[optB88-vdW//r2SCAN+rVV10] amorphous SiO2 surface with an OH density of 4.1 nm⁻², inhibitor layer of phenylphosphonic acid (bound by PhPO3H2 + OH* → PC6H6O3* + H2O), 1.45 nm² surface unit cell (remark: r2SCAN+rVV10 missed its lab check on layers' densities and losses; one patch of a glass that a learned potential made; the slab has a lower form): saturation coverage (until sites run out or further molecules gain over 0.8 eV less than the first) = 3.4 molecules per nm²
[HSE06-D3(BJ)//r2SCAN+rVV10] amorphous HfO2 surface with an OH density of 6.7 nm⁻², inhibitor layer of diethyl disulfide (bound by Et2S2 → Et2S2*), 1.19 nm² surface unit cell (remark: r2SCAN+rVV10 missed its lab check on layers' densities and losses; one more molecule would fit; one patch of a glass that a learned potential made; this layer may not form): saturation coverage (until sites run out or further molecules gain over 0.5 eV less than the first) = 0.8 molecules per nm²
[RPBE//r2SCAN+rVV10] bare Cu(111) surface, inhibitor layer of iodoethane (bound by EtI → C2H5* + I*), 1.48 nm² surface unit cell (remark: r2SCAN+rVV10 missed its lab check on layers' densities and losses): saturation coverage (until sites run out or further molecules gain over 0.5 eV less than the first) = 2.7 molecules per nm²
[r2SCAN+rVV10] amorphous Al2O3 surface with an OH density of 7.2 nm⁻², inhibitor layer of iodoethane (bound by EtI + H* → C2H5* + HI), 1.11 nm² surface unit cell (remark: this method missed its lab check on layers' densities and losses; one patch of a glass that a learned potential made; the full layer is unfavourable at 200 °C and 100 Pa; the slab has a lower form): saturation coverage (until sites run out or further molecules gain over 0.6 eV less than the first) = 4.5 molecules per nm²
[r2SCAN+rVV10] bare Mo(110) surface, inhibitor layer of benzenethiol (bound by PhSH → C6H5* + S* + ½ H2), 1.54 nm² surface unit cell (remark: this method missed its lab check on layers' densities and losses; the first product reacted further; this form may be reached only by further steps): saturation coverage (until sites run out or further molecules gain over 2.0 eV less than the first) = 2.0 molecules per nm²
[r2SCAN+rVV10] bare Ru(0001) surface, inhibitor layer of trimethoxy(propyl)silane (bound by Si(nPr)(OMe)3 → SiC6H15O3* + ½ H2), 1.57 nm² surface unit cell (remark: this method missed its lab check on layers' densities and losses): saturation coverage (until sites run out or further molecules gain over 1.1 eV less than the first) = 1.9 molecules per nm²
[r2SCAN+rVV10] bare W(110) surface, inhibitor layer of hexafluoroacetylacetone (enol) (bound by Hhfac → C5HO2F6* + ½ H2), 1.48 nm² surface unit cell (remark: this method missed its lab check on layers' densities and losses): saturation coverage (until sites run out or further molecules gain over 2.0 eV less than the first) = 2.0 molecules per nm²
[rev-vdW-DF2//r2SCAN+rVV10] bare TiN(100), inhibitor layer of hexafluoroacetylacetone (enol) (bound by Hhfac → C5HO2F6* + ½ H2), 1.78 nm² cell (remark: r2SCAN+rVV10 missed its lab check on layers' densities and losses; its electronic state is in doubt; the full layer is bonded otherwise than a lone molecule): saturation coverage (until sites run out or further molecules gain over 2.0 eV less than the first) = 2.8 molecules per nm²